Calculations on RbNaCuI₃ in Cmcm with r2SCAN+rVV10 yield a lowest optic-mode frequency ω_opt,min of 25 cm-1, a highest zone-centre phonon wavenumber with the longitudinal-optical (LO) correction of 190 cm-1 and a ν(Cu) for oscillation in unison with its own images of 98 cm-1.